{"compound": "Ga-doped a-Ti₀.₅₀Si₀.₅₀/Si contact (wide-cell sample 6, dopant on Si site 1 in plane 3, with 4 Si neighbors)", "method": "a tunnelling model on r²SCAN (VASP, relaxed)", "log10 of the contact resistivity in Ω cm²": -9.17}